Calculated properties

PET-OMat-S (machine-learned potential) gives Ag3Cu3Sn2 in Pm a bulk elastic modulus of 86 GPa. PET-OMAD-S (machine-learned potential) gives Ba$_3$Mo$_2$O$_7$ in No. 139 a bulk elastic modulus of 139 GPa. PBEsol predicts that InAlP$_2$ in No. 156 has a bulk elastic modulus of 76 GPa. PET-OMat-S (machine-learned potential) gives PdPtGeSi in Pmn21 a bulk elastic modulus of 145 GPa. MACE-MPA-0 (machine-learned potential) predicts that PtIrGeSi in No. 31 has a bulk elastic modulus of 191 GPa. PET-OMat-S (machine-learned potential) predicts that VNiSi in P-62m (remark: not the ground state) has a bulk elastic modulus of 187 GPa. PBEsol gives C1b MnPtSb a bulk elastic modulus of 130 GPa. MACE-MPA-0 (machine-learned potential) gives Hf$_3$V$_2$N$_5$ in No. 166 a bulk elastic modulus of 241 GPa. PBEsol gives SnSi3C4 in Amm2 a bulk elastic modulus of 194 GPa. PET-OMAD-S (machine-learned potential) predicts that Mg$_2$CdZnTe$_4$ in No. 1 has a bulk elastic modulus of 38 GPa. MACE-MPA-0 (machine-learned potential) gives W$_2$MoN$_3$ in No. 187 a bulk elastic modulus of 461 GPa. optB86b-vdW predicts that L12 Pt3Fe in Pm-3m (remark: not the ground state) has a bulk elastic modulus of 240 GPa. EAM (force field) predicts that Fe3Co2Pt in P-3m1 has a bulk elastic modulus of 229 GPa. Tersoff (force field) predicts that SiGe in No. 146 (remark: doubtful: it relaxed to a cell whose proportions differ from the given one's by over 8%) has a bulk elastic modulus of 89 GPa. PET-OMat-S (machine-learned potential) gives Fe$_6$CoPd in No. 38 a bulk elastic modulus of 171 GPa. PET-OMat-S (machine-learned potential) gives WMoN$_2$ in No. 156 a bulk elastic modulus of 367 GPa.